Within LAK, orthorhombic Na2HgSiO4 [C2221, #20] is found to have a calculated smallest direct gap of 2.135 eV. HgMnS2 [Cm] (-1.6% biaxial strain in the (001) plane) was studied in GGA-PBE, where its volume equals 23.4 Å³/atom. orthorhombic Ti3SiO8 [Cmmm, #65] (shear strain of +3.6% between the [010] and [100] directions) was studied in HSE, where its calculated band gap equals 3.15 eV. hcp Mg (external pressure of 1.5 GPa) was studied in GGA-PBE, where its lattice constant a equals 3.160 Å, its lattice constant c equals 5.106 Å, its density equals 1.828 g/cm³, its mean distance to the nearest neighbour equals 3.138 Å, its shortest distance from Mg to its first shell of neighbours equals 3.138 Å and its longest distance from Mg to its first shell of neighbours equals 3.160 Å. Experimentally, Mg (P63/mmc) at ambient pressure has a density of 1.74 g/cm³ (cast). Experimentally, Mg (hcp, P63/mmc) at ambient pressure has a = 3.2 Å. Within SevenNet-0 (machine-learned potential), Zr2CTl MAX phase is found to have an elastic constant C44 of 34.84 GPa, a Poisson's ratio (Hill average) of 0.332, a longitudinal speed of sound in a polycrystal of 4.215 km/s, a transverse speed of sound in a polycrystal of 2.116 km/s and an elastic Debye temperature of 265.0 K. Within EAM (force field), TaCoAl [Cmmm] (remark: doubtful: it relaxed to a cell whose proportions differ from the given one's by over 8%) is found to have a shear modulus (Hill average) of 44.96 GPa, a Young's modulus (Hill average) of 122.7 GPa, a Poisson's ratio (Hill average) of 0.365, a longitudinal speed of sound in a polycrystal of 4.597 km/s, a transverse speed of sound in a polycrystal of 2.122 km/s and an elastic Debye temperature of 289.9 K. Mg2SiO4 [C2/m] (at 7.5 GPa) was studied in SCAN (remark: doubtful: it includes the strain energy of another functional's geometry), where its enthalpy relative to the Pnma structure equals 248.5 meV/atom. Within GGA-PBE, monoclinic NiMo [P2/m, #10] (using the NiFe cell parameters) is found to have a density of states within about 0.2 eV of the Fermi level of 0.740 states/eV per atom. Within PBE+SOC, Zr2CN [R-3m] (+1.5% biaxial strain in the (0001) plane, other dimensions held) is found to have a density of states within about 0.2 eV of the Fermi level of 0.255 states/eV per atom and a mean Fermi velocity of 7.920 10⁵ m/s. Within PET-OMat-S (machine-learned potential), ScZrPt4 [F-43m] is found to have a volume of 17.6 Å³/atom. Within r2SCANh, monoclinic LuScTa2O8 [P2, #3] is found to have a calculated band gap of 5.58 eV. In3GaSe3S [P3m1] (-1.5% biaxial strain in the (0001) plane) was studied in HSE06@PBE, where its calculated smallest direct gap equals 1.460 eV. K3RbSeTe4 [Imm2] (-1.5% biaxial strain in the (001) plane) was studied in GGA-PBE (remark: doubtful), where its longest distance from Rb to its first shell of neighbours equals 3.779 Å. B20 CoSi [P213, #198] was studied in WC, where its volume equals 10.6 Å³/atom. Within GGA-PBE, tetragonal ordered W0.875Mo0.125 [P-4m2, #115] (under uniaxial strain of +1.6% in the [001] direction) is found to have a density of states within about 0.2 eV of the Fermi level of 0.328 states/eV per atom, an energy relative to the unstrained cell of 6.510 meV/atom and a uniaxial stress, positive in tension of 8.005 GPa. tetragonal CaCdZn6S8 [P-42m, #111] was studied in GGA-PBE, where its formation energy equals -0.88 eV/atom. monoclinic RuIrGeSi [P21, #4] was studied in BLYP, where its calculated band gap equals 0.00 eV. Within PET-OMat-S (machine-learned potential), trigonal IrCo2Ni [P3m1, #156] is found to have a shear modulus (Hill average) of 103.3 GPa, a Young's modulus (Hill average) of 266.2 GPa, an elastic constant C11 of 378.2 GPa, an elastic constant C12 of 145.7 GPa, an elastic constant C13 of 119.5 GPa and an elastic constant C33 of 358.1 GPa. Within GGA-PBEsol, hexagonal Ta4NbVN6 [P-6, #174] (external pressure of 2.5 GPa) is found to have a volume of 10.8 Å³/atom. YAu2Tl [Fm-3m] was studied in PET-OMat-S (machine-learned potential), where its volume equals 22.4 Å³/atom. hexagonal HfN [P63/mmc, #194] was studied in LAK, where its density of states within about 0.2 eV of the Fermi level equals 0.246 states/eV per atom. Within TPSS, a free-standing 2D crystal of ordered W0.5Mo0.5S2 is found to have an electron affinity of 4.01 eV. α-GeTe [R3m, #160] was studied in vdW-DF-cx, where its bulk modulus equals 55 GPa. In the lab, it shows a bulk modulus of 49.9 GPa. cubic YPdSn [F-43m, #216] was studied in DFT-LDA, where its lowest optical phonon at the zone centre (negative if imaginary) equals 131.9 cm⁻¹. Na2ZnV3O8 [R-3m] was studied in r²SCAN, where its largest spin moment on one atom equals 1.080 μB. Within HSE06@PBE, a free-standing 2D crystal of BiSbS3 is found to have a calculated band gap of 1.40 eV. Within r²SCAN, orthorhombic Ba3HfTi2O9 [Amm2, #38] (under uniaxial strain of -2.4% in the [001] direction) is found to have a volume of 13.4 Å³/atom. TaNb2N3 [Cm] (-1.6% biaxial strain in the (001) plane) was studied in GGA-PBEsol, where its density of states within about 0.2 eV of the Fermi level equals 0.089 states/eV per atom, its energy relative to the unstrained cell equals 13.22 meV/atom and its mean in-plane stress, positive in tension equals -12.53 GPa. A free-standing 2D crystal of V2O5 (both in-plane lattice constants changed by -0.75%) was studied in GGA-PBE, where its ionization energy equals 8.83 eV. hexagonal WMoSe2Te2 [P-6m2, #187] was studied in MACE-MPA-0+D3(BJ) (machine-learned potential), where its lowest optical phonon at the zone centre (negative if imaginary) equals 24.71 cm⁻¹. Within GGA-PBEsol, wurtzite InN [P63mc] (-0.75% biaxial strain in the (11-20) plane) is found to have an energy relative to the unstrained cell of 1.254 meV/atom and a mean in-plane stress, positive in tension of -1.601 GPa. Within SCAN, trigonal HgBe3S3Se [P3m1, #156] (remark: doubtful: it includes the strain energy of another functional's geometry) is found to have a formation energy of -0.83 eV/atom.